First-principles data

## (100)-oriented HfF4 surface, reaction Hf(dmae)3* + F* → Hf vacancy + HfF(dmae)3(g) (dmae = 2-dimethylaminoethoxide) at a top Hf atom (originally bonded to 6 F), cell area 1.52 nm²
HSE06-D3(BJ)//r²SCAN+rVV10 results
remark: not checked against measurements; a state may be metastable
desorption energy of the etch product: 4.06 eV

## five-coordinate site of GaF3(01-12), reaction Ga(DME)* + 3 F* → Ga vacancy + GaF3(DME)(g) (DME = 1,2-dimethoxyethane) at a top Ga atom (originally bonded to 5 F), cell area 2.01 nm²
ωB97M-V//r²SCAN+rVV10 results
remark: not checked against measurements
desorption energy of the etch product: 5.14 eV

## (110)-oriented MgF2 surface, reaction Mg(CF3COO)2* → Mg vacancy + Mg(CF3COO)2(g) at a top Mg atom (originally bonded to 5 F), cell area 1.58 nm²
r²SCAN+rVV10 results
remark: not checked against measurements; a state may be metastable
desorption energy of the etch product: 5.51 eV

## sixfold-coordinated site on the α-AlF3 (01-12) surface, reaction Al(CF3COO)2* + F* → Al vacancy + AlF(CF3COO)2(g) at a top Al atom (originally bonded to 6 F), cell area 1.92 nm²
r²SCAN+rVV10 results
remark: not checked against measurements; a state may be metastable
desorption energy of the etch product: 6.83 eV

## β-PbF2 (111) surface, reaction Pb(CO)* + 2 F* → Pb vacancy + PbF2(CO)(g) at a top Pb atom (originally bonded to 7 F), cell area 1.35 nm²
ωB97M-V//r²SCAN+rVV10 results
remark: not checked against measurements; a state may be metastable; the vacancy's form may be peculiar to r2SCAN+rVV10
desorption energy of the etch product: 1.48 eV

## β-ZrF4(100), reaction Zr(CH3COO)* + 3 F* → Zr vacancy + ZrF3(CH3COO)(g) at a top Zr atom (originally bonded to 6 F), 1.54 nm² cell
HSE06-D3(BJ)//r²SCAN+rVV10 results
remark: not checked against measurements
desorption energy of the etch product: 3.90 eV

## clean bixbyite Y2O3(111), reaction YCl3(NH3)* + 3 H* (on O) → Y vacancy holding 3 H + YCl3(NH3)(g) at a top Y atom (originally bonded to 5 O), cell area 1.94 nm²
HSE06-D3(BJ)//r²SCAN+rVV10 results
remark: not checked against measurements; a state may be metastable
desorption energy of the etch product: 6.71 eV

## (01-12)-oriented InF3 surface, reaction In(OiPr)* + 2 F* → In vacancy + InF2(OiPr)(g) at a top In atom (originally bonded to 6 F), cell area 1.17 nm²
rev-vdW-DF2//r²SCAN+rVV10 results
remark: not checked against measurements
desorption energy of the etch product: 4.52 eV

## fluorinated rutile SnO2(110), with 9.3 F per nm², reaction Sn(C2H5)* + 3 F* → Sn vacancy + SnF3(C2H5)(g) at a top Sn atom (originally bonded to 5 O and 1 F), 1.29 nm² cell
RPBE//r²SCAN+rVV10 results
remark: not checked against measurements; a state may be metastable; sensitive to the slab's thickness
desorption energy of the etch product: 2.27 eV

## fluorinated monoclinic HfO2(-111) surface at a F coverage of 18.3 nm⁻², reaction Hf(acnac)2* + 2 F* → Hf vacancy + HfF2(acnac)2(g) (acnac = 4-iminopent-2-en-2-olate) at a top Hf atom (originally bonded to 6 F; already out on the surface, 6.3 Å from its lattice site), 1.31 nm² supercell with the surface rebuilt
rev-vdW-DF2//r²SCAN+rVV10 results
remark: not checked against measurements; the surface has many rebuilt forms, and lower ones may exist; the surface is metastable, as it has a lower form
desorption energy of the etch product: 3.17 eV

## five-coordinate site of FeF3(01-12), reaction Fe(CH3)2* + F* → Fe vacancy + FeF(CH3)2(g) at a top Fe atom (originally bonded to 5 F), cell area 1.33 nm²
RPBE//r²SCAN+rVV10 results
remark: not checked against measurements; a state may be metastable; its electronic state is in doubt
desorption energy of the etch product: 1.30 eV

## (110)-oriented CoF2 surface, reaction Co(CH3)* + F* → Co vacancy + CoF(CH3)(g) at a top Co atom (originally bonded to 5 F), cell area 1.25 nm²
RPBE//r²SCAN+rVV10 results
remark: not checked against measurements; its electronic state is in doubt
desorption energy of the etch product: 1.22 eV

## (111)-oriented CdF2 surface, reaction Cd(OCH3)2* → Cd vacancy + Cd(OCH3)2(g) at a top Cd atom (originally bonded to 7 F), cell area 1.50 nm²
rev-vdW-DF2//r²SCAN+rVV10 results
remark: not checked against measurements; a state may be metastable
desorption energy of the etch product: 4.10 eV

## (10-10)-oriented LaCl3 surface, reaction La(PEt3)* + 3 Cl* → La vacancy + LaCl3(PEt3)(g) at a top La atom (originally bonded to 8 Cl), cell area 1.96 nm²
r²SCAN+rVV10 results
remark: not checked against measurements
desorption energy of the etch product: 4.91 eV

## (0001) surface of fluorinated α-Al2O3, 10.2 F atoms/nm², reaction Al(NMe3)* + 3 F* → Al vacancy + AlF3(NMe3)(g) at a top Al atom (originally bonded to 3 F and 3 O), 1.37 nm² supercell with the surface rebuilt
HSE06-D3(BJ)//r²SCAN+rVV10 results
remark: not checked against measurements; a state may be metastable; the surface has many rebuilt forms, and lower ones may exist
desorption energy of the etch product: 4.35 eV

## ScF3(100) at its fivefold site, reaction Sc(CH3CN)* + 3 F* → Sc vacancy + ScF3(CH3CN)(g) at a top Sc atom (originally bonded to 5 F), 1.62 nm² cell
r²SCAN+rVV10 results
remark: not checked against measurements; includes a rearrangement of the surface; the vacancy's form may be peculiar to r2SCAN+rVV10
desorption energy of the etch product: 5.66 eV

## fluorinated anatase TiO2(101) (10.3 F nm⁻²), reaction Ti(NH3)* + 4 F* → Ti vacancy + TiF4(NH3)(g) at a top Ti atom (originally bonded to 4 O and 2 F), cell area 1.16 nm²
RPBE//r²SCAN+rVV10 results
remark: not checked against measurements
desorption energy of the etch product: 0.78 eV